First-principles data

Crystal, Symmetry, Method, CIELAB lightness L*, CIELAB red-green coordinate a*, Yellowness (b*), Chroma in the CIE L*a*b* colour space
ZrNb2Co, P21/m, r2SCAN, 83, 1, 5, 5
hexagonal Sn2Pd4LaCa, "P-6m2, no. 187", r2SCAN, 69, 9, 5, 11
hexagonal SnPt2Er, "P63/mmc, no. 194", r2SCAN, 72, 7, 14, 15
orthorhombic AuRu2Sc8, "Imm2, no. 44", r2SCAN, 76, 1, 2, 2
Ba3Y3ScTe8, R-3m, r2SCAN+rVV10, 54, -6, -9, 11
Sc2AuAl, P4/mmm, r2SCAN, 74, -2, 4, 5
SrPt2Al3, C2/m, r2SCAN, 85, -3, 19, 19
tetragonal Ga4BeIr5, "P4/mmm, no. 123", r2SCAN, 74, 2, 1, 2
orthorhombic NiMg2La, "Cmcm, no. 63", r2SCAN, 83, -1, 2, 2
monoclinic Ag6MgSc2, "C2/m, no. 12", r2SCAN, 76, 2, 3, 3
tetragonal Ga4ZnPd3La2, "P-4m2, no. 115", r2SCAN, 81, 2, 9, 9
monoclinic InAuCa4, "P21/m, no. 11", r2SCAN, 82, -1, 3, 3
monoclinic PdMg4Sb, "C2/c, no. 15", r2SCAN, 82, 1, 0.00, 1
cubic Rh2NbMg, "Fm-3m, no. 225", r2SCAN, 74, -6, -8, 10
orthorhombic Fe4CaAs3, "Pnma, no. 62", r2SCAN, 73, 0.00, 7, 7
orthorhombic Ge3AsTe4, "Imm2, no. 44", r2SCAN+rVV10, 91, 0.00, 0.00, 0.00